{"formula": "rhombohedral AgF2H", "sg": "R-3m, rhombohedral", "case": "-1% (0001) biaxial strain", "xc": "DFT (LDA)", "volume [A^3/atom]": 13}
{"formula": "tetragonal Al5SiS4", "sg": "I4/m, tetragonal", "case": "under 4 GPa", "xc": "PET-MAD-S 1.6 (machine-learned potential)", "volume [A^3/atom]": 16}
{"formula": "monoclinic Be2Si2P3Sb", "sg": "C2, monoclinic", "xc": "DFT-r2SCAN", "volume [A^3/atom]": 18}
{"formula": "orthorhombic PtCuPS2", "sg": "Cmc21, orthorhombic", "xc": "DFT-r2SCAN", "volume [A^3/atom]": 17}